Simulation summary

- tetragonal Al2Co4NbTi (space group P-4m2, No. 115), Ta-on-Ti substitution (Ta_Ti), 1 out of 4: r²SCAN+rVV10+SOC DOS within ~0.4 eV of E_F 0.779 states/eV per atom